{"formula": "Cl6Rb3Y", "sg": "R-3", "xc": "r²SCAN+rVV10", "remark": "doubtful", "directionally averaged hole effective mass (harmonic mean) [mₑ]": 4.877}
{"formula": "Ga2In2As3Sb", "sg": "Fmm2", "xc": "HSE06", "directionally averaged hole effective mass (harmonic mean) [mₑ]": 0.068}
{"formula": "Au3RbS2", "sg": "P-3m1", "xc": "mBEEF", "directionally averaged hole effective mass (harmonic mean) [mₑ]": 0.565}
{"formula": "Al3Ca3NbO14Si2", "sg": "P321", "xc": "PBEsol", "remark": "doubtful", "directionally averaged hole effective mass (harmonic mean) [mₑ]": 2.934}
{"formula": "BeBrCl2Cs", "sg": "Cc", "xc": "EV93", "remark": "doubtful", "directionally averaged hole effective mass (harmonic mean) [mₑ]": 2.975}
{"formula": "Mg2PbSe4Sn", "sg": "P2/m", "xc": "PBEsol", "directionally averaged hole effective mass (harmonic mean) [mₑ]": 0.225, "isotropic shear modulus μ (Hill approximation) [GPa]": 30.39, "polycrystalline Young's modulus (Hill) [GPa]": 77.89, "ν (Hill average)": 0.281, "longitudinal acoustic velocity (polycrystalline average) [km/s]": 4.091}
{"formula": "Cd3Nb2O8", "sg": "C2/m", "xc": "mTASK", "directionally averaged hole effective mass (harmonic mean) [mₑ]": 2.286}
{"formula": "Pb3SnTe4", "sg": "C2/m", "xc": "HSE06", "remark": "doubtful", "directionally averaged hole effective mass (harmonic mean) [mₑ]": 0.108}
{"formula": "CsS2Sc", "sg": "P-3m1", "xc": "OFR2", "directionally averaged hole effective mass (harmonic mean) [mₑ]": 0.523}
{"formula": "Au4K2Rb2SSe3", "sg": "Imm2", "xc": "TASK", "directionally averaged hole effective mass (harmonic mean) [mₑ]": 1.007}
{"formula": "CaSeSrTe", "sg": "R3m", "xc": "r2SCAN", "directionally averaged hole effective mass (harmonic mean) [mₑ]": 0.422}
{"formula": "At4Ca4ClF3", "sg": "I-42m", "xc": "r²SCAN+D3(BJ)", "remark": "doubtful", "directionally averaged hole effective mass (harmonic mean) [mₑ]": 0.766}
{"formula": "AsGa4PSb2", "sg": "Pmm2", "xc": "LDA", "remark": "doubtful: the gap is so narrow that the bands may be inverted", "directionally averaged hole effective mass (harmonic mean) [mₑ]": 0.049}
{"formula": "C7Hf5Ti2", "sg": "R3m", "xc": "r2SCAN", "remark": "doubtful", "directionally averaged hole effective mass (harmonic mean) [mₑ]": 1.504}
{"formula": "Ca3Sn2PbTe6", "sg": "C2/m", "xc": "PBEsol", "directionally averaged hole effective mass (harmonic mean) [mₑ]": 0.066, "isotropic shear modulus μ (Hill approximation) [GPa]": 24.56, "polycrystalline Young's modulus (Hill) [GPa]": 62.08, "largest normal-mode wavenumber at the simulation cell's Brillouin-zone center [cm-1]": 165.3, "energy relative to the composition-weighted average of CaSnTe2 and CaPbTe2 in their P4/mmm forms [meV atom⁻¹]": 0.260, "ν (Hill average)": 0.264}
{"formula": "ordered Sr0.5Ca0.5O", "sg": "R-3m", "xc": "r2SCAN", "directionally averaged hole effective mass (harmonic mean) [mₑ]": 0.890}
{"formula": "ordered Mg0.5Cd0.5O", "sg": "R3m", "xc": "r2SCAN", "remark": "doubtful", "directionally averaged hole effective mass (harmonic mean) [mₑ]": 0.803}
{"formula": "manganese metasilicate", "sg": "R-3", "xc": "r2SCAN", "remark": "doubtful", "directionally averaged hole effective mass (harmonic mean) [mₑ]": 4.488}
{"formula": "AuH2Li", "sg": "R-3m", "xc": "r2SCAN", "directionally averaged hole effective mass (harmonic mean) [mₑ]": 0.138}
{"formula": "BrCaNSr", "sg": "P-3m1", "xc": "HSE06", "remark": "doubtful", "directionally averaged hole effective mass (harmonic mean) [mₑ]": 4.108}
{"formula": "gallium vanadate", "sg": "Cmcm", "xc": "LDA", "directionally averaged hole effective mass (harmonic mean) [mₑ]": 1.718}
{"formula": "BaClKSe", "sg": "P4/mmm", "xc": "LDA", "remark": "doubtful", "directionally averaged hole effective mass (harmonic mean) [mₑ]": 0.429}
{"formula": "CsH4KRb2", "sg": "P4/mmm", "xc": "r²SCAN+D3(BJ)", "directionally averaged hole effective mass (harmonic mean) [mₑ]": 0.792, "largest normal-mode wavenumber at the simulation cell's Brillouin-zone center [cm-1]": 662.7}
{"formula": "Na2AcYTeS3", "sg": "Pm", "xc": "rVV10", "remark": "doubtful", "directionally averaged hole effective mass (harmonic mean) [mₑ]": 0.564}